Simulation summary

| Formula | Symmetry | Case | Theory | Remark | Volume change at 12.2% tensile strain [%] | Volume change at 12.5% tensile strain [%] | Volume change at 12.8% tensile strain [%] |
|---|---|---|---|---|---|---|---|
| AlN | P6_3mc | ordered substitutional alloy with Ca occupying 1/8 of the Al sites, wurtzite structure, neutral Al7CaN8 cell of symmetry Cm, in tension along [0001], other stresses relaxed | r2SCAN | the cell distorts with no load, and only one orientation of that was followed | 8.2 | 8.5 | 8.8 |